Compound & Theory & Remark & Electron barrier [eV] & Hole barrier [eV] \\
\hline
Fm3̄m Ac (100)/F4̄3m AlSb (100) interface & r2SCAN+rVV10 with HSE06 band edges & this method failed a lab check: a barrier's change between two metals on one substrate & 0.496 & 1.06 \\
P4/mmm TiAl (110)/Fm3̄m Li₃Sb (100) interface, lattice match 2 & r2SCAN+rVV10 with HSE06 band edges & this method failed a lab check: a barrier's change between two metals on one substrate & 0.169 & 0.859 \\